DFT results

- magnesite (MgCO3): PBE+D3(BJ) directionally averaged hole effective mass (harmonic mean) 3.335 m0
- CsLuS2 [R-3m]: DFT-r2SCAN directionally averaged hole effective mass (harmonic mean) 0.543 m0
- Cd2PbS3 [I-4m2]: PBEsol+D3 (remark: doubtful) directionally averaged hole effective mass (harmonic mean) 0.476 m0
- cubic CeO2: WC directionally averaged hole effective mass (harmonic mean) 1.311 m0
- cubic Li3Bi [Fm-3m]: DFT-PBE directionally averaged hole effective mass (harmonic mean) 0.216 m0
- Ga2AlN3 [P3m1], +3% equibiaxial strain in (0001), other strain components zero: DFT-PBEsol directionally averaged hole effective mass (harmonic mean) 0.448 m0, elastic strain energy 27.72 meV per atom, average in-plane normal stress (+ tensile, − compressive) 12.99 GPa
- KO3Br [R3m]: SCAN directionally averaged hole effective mass (harmonic mean) 1.608 m0
- Ga2AlP2Sb [Cm]: vdW-DF (remark: doubtful) directionally averaged hole effective mass (harmonic mean) 0.144 m0
- Au2S [Pn-3m], at 2 GPa: DFT-PBE directionally averaged hole effective mass (harmonic mean) 0.482 m0
- LuBSe3 [R-3c]: DFT (LDA) directionally averaged hole effective mass (harmonic mean) 0.427 m0, G_H 25.80 GPa, VRH-averaged elastic modulus E 68.46 GPa, elastic constant C11 120.7 GPa, elastic constant C12 60.81 GPa
- BaAgSF [P4/nmm]: DFT (LDA) directionally averaged hole effective mass (harmonic mean) 0.720 m0
- wurtzite ZnO, (0001)-plane biaxial strain: +1.6%: PBEsol+U directionally averaged hole effective mass (harmonic mean) 0.485 m0 [expt.: unstrained ZnO (wurtzite, P63mc): hole mass = 0.59 m_e (single value)]
- ordered AlP0.5Sb0.5 [P3m1], at 1 GPa: DFT-PBEsol (remark: doubtful: the gap is so narrow that the bands may be inverted) directionally averaged hole effective mass (harmonic mean) 0.266 m0
- GaBP2 [P3m1], (0001)-plane biaxial strain: +3.6%: DFT (LDA) directionally averaged hole effective mass (harmonic mean) 0.307 m0, elastic strain energy 30.17 meV per atom, average in-plane normal stress (+ tensile, − compressive) 8.205 GPa
- rocksalt CaSe [Fm-3m]: rSCAN directionally averaged hole effective mass (harmonic mean) 0.420 m0
- cubic ZnS, (001)-plane biaxial strain: +3%: WC directionally averaged hole effective mass (harmonic mean) 0.359 m0 [expt.: unstrained ZnS (zincblende, F-43m): hole mass = 0.59 m_e (300 K)]
- antifluorite K2Te, (001)-plane biaxial strain: -2%: DFT-PBE (remark: doubtful) directionally averaged hole effective mass (harmonic mean) 6.189 m0
- HfSiC2 [P3m1], +1.6% biaxial strain in the (0001) plane: revPBE directionally averaged hole effective mass (harmonic mean) 2.325 m0, elastic strain energy 4.977 meV per atom, average in-plane normal stress (+ tensile, − compressive) 3.639 GPa
- B3 BeTe, under uniaxial strain of -1% in the [111] direction: DFT-PBEsol directionally averaged hole effective mass (harmonic mean) 0.276 m0, G_H 41.67 GPa, VRH-averaged elastic modulus E 102.3 GPa, elastic strain energy 0.924 meV per atom, tension-positive uniaxial stress -1.202 GPa
- c-BAs, (111)-plane biaxial strain: -1.2%: DFT-PBE directionally averaged hole effective mass (harmonic mean) 0.236 m0, elastic strain energy 4.480 meV per atom, average in-plane normal stress (+ tensile, − compressive) -4.370 GPa
- fluorite-type HgF2, at 6 GPa: DFT-PBE directionally averaged hole effective mass (harmonic mean) 2.428 m0
- cubic Rb2Se: rSCAN (remark: doubtful) directionally averaged hole effective mass (harmonic mean) 2.648 m0
- AlB2N3 [I-4m2], +1.6% biaxial strain in the (001) plane: DFT-PBEsol directionally averaged hole effective mass (harmonic mean) 0.809 m0, G_H 217.0 GPa, VRH-averaged elastic modulus E 516.5 GPa, elastic constant C11 608.6 GPa, elastic constant C12 37.05 GPa
- ordered Cs0.25K0.75Br [Pm-3m]: DFT-PBE (remark: doubtful) directionally averaged hole effective mass (harmonic mean) 1.296 m0
- calcite-type GaBO3 [R-3c]: DFT-PBEsol (remark: doubtful) directionally averaged hole effective mass (harmonic mean) 1.380 m0
- ordered Ga0.5Al0.5N [P3m1]: DFT-PBEsol directionally averaged hole effective mass (harmonic mean) 0.672 m0, G_H 112.1 GPa, VRH-averaged elastic modulus E 282.4 GPa, elastic constant C11 361.7 GPa, elastic constant C12 133.1 GPa
- sphalerite-type CdTe, (001)-plane biaxial strain: +1.2%: DFT-r2SCAN directionally averaged hole effective mass (harmonic mean) 0.203 m0, elastic strain energy 1.214 meV per atom, average in-plane normal stress (+ tensile, − compressive) 0.469 GPa [expt.: unstrained CdTe (F-43m): hole mass = 0.63 m_e]
- antifluorite Na2Se: PBEsol+SOC directionally averaged hole effective mass (harmonic mean) 0.686 m0
- vacancy-ordered double perovskite Cs2SnCl6 [Fm-3m], +0.5% biaxial strain in the (001) plane: GLLB-SC (remark: doubtful) directionally averaged hole effective mass (harmonic mean) 2.277 m0
- CaMg7Ge4 [P-43m]: DFT-PBEsol directionally averaged hole effective mass (harmonic mean) 0.389 m0, G_H 37.59 GPa, VRH-averaged elastic modulus E 90.23 GPa, highest zone-center phonon frequency of the computed cell 310.7 cm^-1, mixing enthalpy with respect to Fm-3m Mg2Ge and Fm-3m Ca2Ge 10.68 meV per atom, ν_VRH 0.200
- ordered Mg0.5Zn0.5O [P4/mmm]: DFT-r2SCAN directionally averaged hole effective mass (harmonic mean) 0.765 m0
- SiC [P3m1], at 7.5 GPa: DFT-PBE directionally averaged hole effective mass (harmonic mean) 0.584 m0 [expt.: SiC (4H, P63mc) at ambient pressure: hole mass = 1 m_e (density-of-states)]